Calculated properties

We ran phonons alone in PBEsol, at 300 K on ThRhAl [P-62m] and found that its electron λ<sub>mfp</sub>(300 K) is 4.8 nm.
We ran phonons alone in PBEsol, at 300 K on HfCuGe<sub>2</sub> [P4/nmm] and found that its electron λ<sub>mfp</sub>(300 K) is 7.4 nm.
We ran phonons alone in PBEsol, at 300 K on Ni3InSnSe2 [R-3m] and found that its electron λ<sub>mfp</sub>(300 K) is 4.9 nm.
When YBe<sub>2</sub>Al<sub>2</sub> [I4/mmm] is calculated with phonons alone in PBEsol, at 300 K, the electron λ<sub>mfp</sub>(300 K) is 18.2 nm.
When CaPd<sub>5</sub>P [P4/mmm] is calculated with phonons alone in PBEsol, at 300 K, the electron λ<sub>mfp</sub>(300 K) is 23.0 nm.
When Ca<sub>3</sub>N [P-3m1] is calculated with phonons alone in PBEsol, at 300 K, the electron λ<sub>mfp</sub>(300 K) is 31.7 nm.
When Ni<sub>3</sub>ZnGaSn [P-6m2] is calculated with phonons alone in PBEsol, at 300 K, the electron λ<sub>mfp</sub>(300 K) is 18.9 nm.
When MgIr<sub>4</sub>Al<sub>3</sub> [P4/mmm] is calculated with phonons alone in PBEsol, at 300 K, the electron λ<sub>mfp</sub>(300 K) is 100.1 nm.
We ran phonons alone in PBEsol, at 300 K on ScZrB<sub>2</sub>C [R3m] and found that its electron λ<sub>mfp</sub>(300 K) is 9.8 nm.
We ran phonons alone in PBEsol, at 300 K on YZnAl [P-3m1] and found that its electron λ<sub>mfp</sub>(300 K) is 6.0 nm.
When NiPtGe [P4/nmm] is calculated with phonons alone in PBEsol, at 300 K, the electron λ<sub>mfp</sub>(300 K) is 25.0 nm.
When Pt<sub>4</sub>SiH<sub>2</sub> [P4/mmm] is calculated with phonons alone in PBEsol, at 300 K, the electron λ<sub>mfp</sub>(300 K) is 19.6 nm.
When Zr3OsGa5 [P-62m] is calculated with phonons alone in PBEsol, at 300 K, the electron λ<sub>mfp</sub>(300 K) is 6.6 nm.
We ran phonons alone in r²SCAN, at 300 K on RhPdBe<sub>2</sub> [Fm-3m] and found that its electron λ<sub>mfp</sub>(300 K) is 29.2 nm.
We ran phonons alone in PBEsol, at 300 K on ThMgSn [I4/mmm] and found that its electron λ<sub>mfp</sub>(300 K) is 11.0 nm.
We ran phonons alone in PBEsol, at 300 K on LiBaPbSn [Cmcm] and found that its electron λ<sub>mfp</sub>(300 K) is 5.0 nm.
When Ti<sub>2</sub>MoAl [Fm-3m] is calculated with phonons alone in PBEsol, at 300 K, the electron λ<sub>mfp</sub>(300 K) is 3.7 nm.
When epsilon-Ti<sub>2</sub>N is calculated with phonons alone in PBEsol, at 300 K, the electron λ<sub>mfp</sub>(300 K) is 6.5 nm.
When Re<sub>3</sub>Ni [P6<sub>3</sub>/mmc] is calculated with phonons alone in PBEsol, at 300 K, the electron λ<sub>mfp</sub>(300 K) is 14.5 nm.
When Li<sub>3</sub>CoNi<sub>3</sub>Al<sub>7</sub> [R3m] is calculated with phonons alone in PBEsol, at 300 K, the electron λ<sub>mfp</sub>(300 K) is 14.5 nm.
We ran phonons alone in r²SCAN, at 300 K on ScRhBi [F-43m] and found that its electron λ<sub>mfp</sub>(300 K) is 4.4 nm.
We ran phonons alone in PBEsol, at 300 K on LaRu<sub>2</sub>Ge<sub>2</sub> [I4/mmm] and found that its electron λ<sub>mfp</sub>(300 K) is 9.5 nm.
When MgRuGe [I4mm] is calculated with phonons alone in PBEsol, at 300 K, the electron λ<sub>mfp</sub>(300 K) is 24.3 nm.
We ran phonons alone in PBEsol, at 300 K on ReGa<sub>4</sub> [Im-3m] and found that its electron λ<sub>mfp</sub>(300 K) is 3.9 nm.